Simulation summary

crystal; symmetry; method; remark; alloy formation enthalpy from the P3m1 parent compounds InAlP2 and GaAlP2 [meV per atom]
Al3Ga2InP6; P31m; WC; doubtful: it includes the strain energy of another functional's geometry; -4.945